{"compound": "5-atom Cu cluster on β-Si3N4(0001) with 6.0 Si-H and 6.0 NH per nm²", "system": "best structure from the search, no reaction with the substrate", "method": "rev-vdW-DF2", "remark": "the same calculation in r2SCAN+rVV10 missed its lab check; rests on an intact structure that is metastable against reacting with the surface; a cluster changed between flat and heaped in this method; the flat form may be barely stable, or a saddle; the flat form isn't level", "−E_form per atom of the adsorbed cluster, relative to isolated adatoms (positive = stable) [eV]": 1.38, "energy to remove one atom from the cluster as an isolated adatom [eV]": 1.69, "formation energy per atom with respect to bulk metal [eV]": 1.63, "energy released per atom on forming the adsorbed cluster from free gas-phase atoms (positive if exothermic) [eV]": 1.97, "fragmentation energy into adsorbed clusters of 3 and 2 atoms [eV]": 1.27}
{"compound": "Zn0.67Mg0.33O (wurtzite), Sn content 4.17% of cation sites, compensating cation vacancies 4.17% of cation sites", "system": "unstressed, disorder represented by a single Zn28Mg16Sn2O48 quasirandom cell", "method": "r2SCAN", "remark": "not checked against measurements; functionals disagree widely", "electromechanical coupling factor kt² [%]": 33.1}
{"compound": "Hf(NMe2)4 adsorbed on Ge(100)-(2×1), with one H on each dimer atom", "system": "associative (non-dissociative) adsorption at 0.78 nm⁻²", "method": "r²SCAN+rVV10", "d_min(Hf_ads···H_surf), nonbonded [Å]": 3.08}
{"compound": "ordered Hf0.5Zr0.5O2", "space_group": "Pc, no. 7", "system": "La_Hf, polar orthorhombic phase, Hf and Zr in alternate (001) planes, charge 0, spin 1/2, about C1 symmetry, nucleus: Zr with 7 O at 2.03 to 2.27 Å, 2.27 Å from the atom with the most spin", "method": "DD-PBE0 on HSE06 geometries", "remark": "a lower, rearranged state exists; the defect's images may have set the spin's place; the isotropic part is numerically unsure by about 3 MHz; the isotropic part lacks core polarization", "isotropic ⁹¹Zr HFCC [MHz]": 4.22}
{"compound": "one Pt atom on free-standing graphene with a single C vacancy under 2% biaxial tensile strain", "method": "RPBE on r²SCAN+rVV10 geometries", "remark": "not checked against measurements; leaving the opening costs more", "energy barrier for passing through the monolayer from the landing site [eV]": 2.71}
{"compound": "clean GaN(10-10) surface", "system": "etch step *NH2 + *NH → *N + NH3(g) (NH3 forming from NH2 and a neighbouring NH; once the site has reacted with 3 HF), 0.99 nm² supercell", "method": "RPBE//r²SCAN+rVV10", "remark": "not checked against measurements; a better way to the gas may need less", "energy required to desorb the volatile reaction product [eV]": 0.92}
{"compound": "reaction [Pd(NH3)2(H2O)2]²⁺ + NH3 ⇌ [Pd(NH3)3(H2O)]²⁺ + H2O in aqueous solution", "method": "r²SCAN-D4/SMD//B3LYP-D4 with no outer waters", "remark": "the same calculation in ωB97M-V/SMD missed its lab check; the method's mean absolute error on like measurements is 8.8 log units", "common logarithm of the equilibrium binding constant at 25 °C": 12.0}
{"compound": "cluster of 5 Ir atoms on α-cristobalite SiO2(101) with 4.9 surface F per nm²", "system": "lowest in energy among the heaped or upright isomers", "method": "r²SCAN+rVV10", "shortest Ir-Ir distance in the cluster [Å]": 2.31, "shortest interatomic distance to F in the surface [Å]": 2.23, "cluster net charge from Bader analysis [e]": 0.12, "net Hirshfeld spin moment of the cluster [μ_B]": 4.8, "E_adh, frozen free-cluster reference (positive = bound) [eV]": 1.68}
{"compound": "initially bare Si(100), with buckled dimers (p(2×2)), then modified (added F: 8.5 per nm²)", "system": "recoil ejection of F from the surface, kick along the outward normal to the F atom, which has 1 F-Si bond to the surface and is outermost, 1.18 nm² cell at 0 K", "method": "r²SCAN molecular dynamics", "remark": "not checked against measurements", "estimated outward translational energy of the desorbed F atom after a recoil of 6.833 eV [eV]": 0.19, "estimated outward translational energy of the desorbed F atom after a recoil of 8.337 eV [eV]": 1.97}
{"compound": "oxygen vacancy in amorphous In–Zn–O (In:Zn = 1:3)", "system": "Fermi energy at EC, chemical potential set by ½O2", "method": "r2SCAN", "remark": "a learned potential made the glass; not checked against measurements", "sample-to-sample standard deviation of the sum of the lowest formation energy and the long-range migration barrier, charge state +2 [eV]": 0.30}
{"compound": "native oxide of Co metal (wurtzite CoO(0001) model, 5.7 bridging OH groups per nm²)", "system": "reaction Hacac → acac* + H* (by O-H scission; Hacac = acetylacetone (enol)), 1.40 nm² surface unit cell", "method": "r²SCAN+rVV10", "remark": "not checked against measurements", "final-state energy with products adsorbed, relative to reactants at infinite separation [eV]": -1.81}
{"compound": "LaF3 bulk", "space_group": "P-3c1", "system": "etch reaction LaF3(s) + 3 CH3OH(g) → La(OCH3)3(g) + 3 HF(g)", "method": "rev-vdW-DF2//r²SCAN+rVV10", "remark": "only r2SCAN+rVV10 has a lab check's verdict", "energy change of the overall reaction per etched atom [eV]": 5.81}
{"compound": "amorphous In-Ga-Zn-O (In:Ga:Zn = 2:3:1)", "system": "O atom (of those within 4 Å) whose 1s level changes most at interstitial H (charge -1)", "method": "LAK on r²SCAN geometries", "remark": "such values missed their lab check; a learned potential made the glass; some sites include a lasting rearrangement of the glass; most sites probably have a lower form", "mean absolute ¹⁷O NQCC (C_Q) of 8 oxygen sites [MHz]": 4.03, "lowest absolute value of C_Q(¹⁷O) across 8 sites [MHz]": 2.41, "8-site maximum of the magnitude of C_Q = eQV_zz/h for O-17 [MHz]": 6.21, "site-to-site variation in the absolute ¹⁷O quadrupole coupling constant C_Q (1σ, 8 sites) [MHz]": 1.11}
{"compound": "V_O with 2 added H near the a-Al2O3/a-InGaZnO4 interface", "system": "a-Al2O3 side of interface 2, d = 5.1 Å", "method": "HISS", "remark": "one site in one model; includes a wider rearrangement of the stack; a lower structure may be missing; not checked against measurements", "EB (positive = exothermic binding) from 2 atomic H, same charge +2 on both sides of the reaction [eV]": 4.91, "binding energy of 2 H relative to free atoms (positive = bound), with the Fermi level at the conduction band minimum of amorphous InGaZnO4 [eV]": 4.91}
{"compound": "CH3 surface species on a NiSi2(111) slab with silicon termination", "method": "detailed balance with unit sticking on RPBE//rev-vdW-DF2", "remark": "the same calculation in rev-vdW-DF2 missed its lab check on binding energies", "log10(k_des/s⁻¹) at 200 °C": -6.7, "log10(k_des/s⁻¹) at 300 °C": -2.7, "log10(k_des/s⁻¹) at 400 °C": 0.0}
{"compound": "P21/c HfO2 with 9.38% of the cations replaced by Be, charge-balanced by O vacancies at 4.69% site concentration", "system": "unstressed, disorder represented by a single Hf29Be3O61 quasirandom cell", "method": "r²SCAN+rVV10", "mass density [g/cm3]": 9.386, "effective polar phonon frequency [1/cm]": 355}
{"compound": "AlN", "system": "O_N, charge 0, spin 1/2, about Cs symmetry, nucleus: Al with 3 N at 1.88 to 1.94 Å and 1 O at 2.03 Å, with the most spin, mean of 2 alike", "method": "HSE06", "remark": "this charge is never the stable one", "²⁷Al quadrupolar coupling constant [MHz]": 9.49, "EFG asymmetry parameter η": 0.17, "atomic spin population (Voronoi partitioning) [electrons]": 0.199, "atomic s spin population ρs (PAW sphere) [electrons]": 0.021, "p-orbital spin population in the atom's PAW sphere [electrons]": 0.036, "d contribution to the site's PAW-sphere spin magnetisation [electrons]": 0.012}
{"compound": "adlayer of COD on Rh(111)", "system": "1.57 nm² cell, cod: 1,5-cyclooctadiene", "method": "rev-vdW-DF2", "remark": "not checked against measurements; the surface itself rearranges; at best metastable in rev-vdW-DF2; a forced packing, past saturation", "ΔE_ads per adsorbate (mean, 5.1 nm^-2, negative = exothermic) [eV]": 1.47}
{"compound": "c-In2O3", "system": "Sc_In, lowest-energy structure taken separately for each charge", "method": "HSEsol", "remark": "the supercell may bias an open shell's anisotropy; not checked against measurements", "lowest principal elastic dipole moment at charge +1 and EF = Ev (positive sign: defect expands the lattice) [eV]": -3.4, "median eigenvalue of Pij for q = +1 and EF = Ev (positive = lattice expansion) [eV]": 0.1, "largest principal value of the elastic dipole tensor in charge state +1 with the Fermi level at the VBM (positive for lattice expansion) [eV]": 0.7}
{"compound": "Cl_O defect in a-In-Zn-O (In/Zn = 1/1)", "system": "oxygen position formerly bound to one zinc (1.95 Å) and two indium atoms (2.05, 2.11 Å)", "method": "HISS", "remark": "a learned potential made the glass; not checked against measurements; one site in one model; includes a lasting rearrangement of the glass", "O vacancy filling energy relative to ½Cl2 (q = 0 empty, q = +1 filled, EF at the CBM, negative if exothermic) [eV]": -1.81, "O vacancy filling energy relative to ½Cl2 (q = +2 empty, q = +1 filled, EF at the CBM, negative if exothermic) [eV]": -2.39}
{"compound": "an isolated pair of neutral F and Sr atoms", "system": "lowest electronic state found, spin-unrestricted", "method": "scalar-relativistic r²SCAN", "net unpaired electron count at an internuclear distance of 0.15 Å": 1, "net unpaired electron count at an internuclear distance of 0.2 Å": 1, "net unpaired electron count at an internuclear distance of 0.25 Å": 3, "net unpaired electron count at an internuclear distance of 0.3 Å": 3, "net unpaired electron count at an internuclear distance of 0.35 Å": 1, "net unpaired electron count at an internuclear distance of 0.4 Å": 1}
{"compound": "Mo(s) growth from the gas-phase reactants Mo(PF3)6 + 3 O2 with 6 POF3 as the gaseous by-product", "method": "r²SCAN+rVV10//rev-vdW-DF2", "remark": "this method missed its lab check, putting depositions too far uphill", "ZPE-uncorrected reaction energy (electronic energies only) [eV]": -14.40, "reaction Gibbs energy at 200 °C with all gaseous species at partial pressures of 1 bar [eV]": -15.71, "reaction Gibbs energy at 300 °C with all gaseous species at partial pressures of 1 bar [eV]": -15.97, "reaction Gibbs energy at 400 °C with all gaseous species at partial pressures of 1 bar [eV]": -16.21}
{"compound": "Si dangling bond back-bonded to two Si and one O near the interface of the HfO2/SiO2/Si(001) stack", "system": "0.5 Å into the Si from interface 4, the lower (001) face of Si against SiO2, total charge 0, reaction: Si-H + H2S → Si-SH + H2", "method": "r²SCAN+rVV10 + transition-state theory with a kT/h prefactor", "remark": "one path at one site in one model; the products have a lower arrangement; not checked against measurements", "log10 of the reverse-reaction rate per second with zero-point vibrational energy correction, 125 °C": 0.6, "log10 of the reverse-reaction rate per second with zero-point vibrational energy correction, 400 °C": 5.9}
{"compound": "gaseous HfI2⁺", "system": "doublet, cation of: hafnium diiodide", "method": "ωB97X-D3(BJ)", "Hirshfeld partial charge on hafnium [e]": 0.81, "Hirshfeld partial charge on each iodine atom [e]": 0.10, "Hirshfeld spin population on the Hf atom": 0.97, "Hirshfeld spin population on each I atom": 0.01}
{"compound": "fluorite CeO2", "system": "As_O, best-case growth conditions for incorporation, μ_As = 0 eV and μ_O = -3.28 eV with the elemental standard states as zero", "method": "r²SCAN with HSE06 band edges", "remark": "a lower state may be missing; not checked against measurements", "formation energy (charge +1, Fermi level at VBM) [eV]": 1.93}
{"compound": "short-circuited RuAl(110)/wurtzite GaN(0001)/RuAl(110) capacitor", "system": "8 cation planes in the film, lattice mismatch taken up by straining the CsCl-type RuAl, sharp-interface monodomain model", "method": "HSE06 band edges on the r²SCAN+rVV10 line-up", "remark": "this method missed its lab check; the electrode is strained by up to 7.6%; in GaN, electron barriers came out too high and hole barriers too low", "electron barrier Φe at the interface with negative bound polarization charge [eV]": 1.26, "Schottky barrier for electrons ΦBn (P toward the contact) [eV]": 1.66, "p-type Schottky barrier with polarisation pointing away from the interface [eV]": 2.00, "Schottky barrier for holes ΦBp (P toward the contact) [eV]": 1.59}
{"compound": "polar Pca2₁ phase of Hf0.5Zr0.5O2 with 12.5 cat.% Gd and compensating vacancies on 3.12% of O sites", "system": "single-domain (001) epitaxial film at -2% in-plane biaxial strain, single Hf14Zr14Gd4O62 SQS, 1 ∥ long axis, 3 ∥ polarization defined relative to the fluorite phase", "method": "r2SCAN", "remark": "not checked against measurements", "elastic tensor component C11 [GPa]": 379, "elastic tensor component C22 [GPa]": 386, "elastic tensor component C33 [GPa]": 409, "elastic tensor component C23 [GPa]": 150, "elastic tensor component C13 [GPa]": 134, "elastic tensor component C12 [GPa]": 183}
{"compound": "amorphous In-Ga-Zn-O (In:Ga:Zn = 5:1:6)", "system": "O atom (neighbours Zn at 1.90 Å (which has 4 O), In at 2.04 Å (6 O), Zn at 2.12 Å (4 O), In at 2.24 Å (6 O)), pristine, quenched model 4, 1 eV broadening, energies calibrated against the measured ZnO peak", "method": "r²SCAN with a full core hole", "remark": "not checked against measurements; a learned potential made the glass", "O K-edge absorption cross section at the 1st of 2 peaks [Mb]": 0.97, "peak absorption cross section at the oxygen K edge (2nd peak out of 2) [Mb]": 0.80}
{"compound": "3C-SiC", "space_group": "F-43m, no. 216", "system": "N_C–V_C, 3C polytype, charge 0, spin 1/2, about Cs symmetry, nucleus: Si with 4 C at 1.88 to 1.89 Å, 3.06 Å from the atom with the most spin, mean of 2 alike", "method": "PBEsol on HSE06 geometries", "atomic spin population (Voronoi partitioning) [electrons]": 0.013}
{"compound": "gaseous PHBr⁺", "system": "singlet, cation of: bromohydridophosphorus", "method": "ωB97X-D3(BJ)", "harmonic frequency 1 of 3 (lowest to highest) [1/cm]": 548, "harmonic frequency 2 of 3 (lowest to highest) [1/cm]": 916, "harmonic frequency 3 of 3 (lowest to highest) [1/cm]": 2426}
{"compound": "AlIr", "space_group": "Pm-3m, no. 221", "system": "1/2[1-11](110) slip, 3% out-of-plane compression, with work against the resulting constant stress counted in the energy", "method": "r2SCAN", "remark": "not checked against measurements; the energy rises all the way to the end", "unstable stacking-fault energy, relaxed only along the normal [mJ/m²]": 1886, "fractional slip displacement at the energy maximum, relaxed only along the plane normal": 1}
{"compound": "bare Ru(0001)", "system": "tetrakis(dimethylamido)zirconium adsorbed, 1.01 nm² cell, gas at 10 Pa", "method": "transition-state theory on rev-vdW-DF2//r²SCAN+rVV10", "remark": "this method missed its lab check on desorption; crowded by its periodic images", "base-10 logarithm of the equilibrium fractional coverage of the intact adsorbate at 250 °C, without reactions": 0.0}